Simulation summary

- reaction dmbd* → CH3C(CH)C(CH2)CH3* + H* on Ru(10-11), dmbd: 2,3-dimethylbutadiene: rev-vdW-DF2 (remark: not checked against measurements) reaction energy (each species adsorbed separately) -0.45 eV